DFT results

- unsupported (011) nanosheet comprising 8 cationic layers of orthorhombic Pca21-ZrO₂, polar axis c, with 1 HF taken up on each face per 38 Å² cell: r²SCAN+rVV10 (remark: not checked against measurements; it may have no barrier to the lower form; only metastable) interlayer separation Δz between cation planes 1 and 2 (plane 1 at the positive polar surface) 1.484 Å, interlayer separation Δz between cation planes 2 and 3 (plane 1 at the positive polar surface) 1.978 Å, interlayer separation Δz between cation planes 3 and 4 (plane 1 at the positive polar surface) 1.734 Å, interlayer separation Δz between cation planes 4 and 5 (plane 1 at the positive polar surface) 1.897 Å, interlayer separation Δz between cation planes 5 and 6 (plane 1 at the positive polar surface) 1.698 Å, interlayer separation Δz between cation planes 6 and 7 (plane 1 at the positive polar surface) 1.937 Å
- freestanding HfO₂ membrane with (011) faces and 8 cation layers, derived from the monoclinic P21/c polymorph, with 1 H2O taken up on each face per 37 Å² cell: r²SCAN+rVV10 (remark: not checked against measurements) cation sublattice layer spacing L1–L2 (L1 at the surface, both faces averaged) 1.400 Å, cation sublattice layer spacing L2–L3 (L1 at the surface, both faces averaged) 2.200 Å, cation sublattice layer spacing L3–L4 (L1 at the surface, both faces averaged) 1.502 Å, cation sublattice layer spacing L4–L5 (L1 at the surface, both faces averaged) 2.159 Å